Within r2SCAN+U, the manganese aluminum chromium oxide Mn4Al5Cr3O16 (space group P2/m, #10) is found to have a largest atom-resolved magnetic moment of 4.02 μ_B, a saturation magnetisation μ_0M_s of 0.00 T and a min(E_non-FM) − EFM of -28 meV per magnetic atom.
Within r²SCAN, the hafnium manganese phosphide HfMnP (space group P-62m, #189) is found to have a ΔHf of -1.0 eV atom⁻¹.
VPO4Cl (space group C2/c, #15) was studied in r2SCAN+U, where its largest atom-resolved magnetic moment equals 0.80 μ_B, its saturation magnetisation μ_0M_s equals 0.00 T and its min(E_non-FM) − EFM equals -4 meV per magnetic atom.
Experiment gives CaO (Fm-3m) a band gap of 7.0 eV. Within mTASK, the calcium oxide CaO (space group I4/mcm, #140) is found to have a DFT energy gap at the mTASK level of 5.53 eV.